With DFT-LDA, we obtain for a 2D form of HfSe₂ an EA of 5.25 eV.

Calculations on a 2D form of Ge₂SSe (biaxially strained in plane by +2.4%) with revPBE (remark: doubtful: it relaxed to a cell whose proportions differ from the given one's by over 8%) yield an EA of 3.25 eV.

Calculations on a 2D form of Sb₂SeTe₂ (biaxially strained in plane by +0.75%) with DFT-LDA (remark: doubtful) yield an EA of 4.87 eV.

With PBE+D3, we obtain for a 2D form of In₂SSe (+4.8% uniaxial strain along the shortest lattice vector, other dimensions fixed) (remark: doubtful) an EA of 4.88 eV.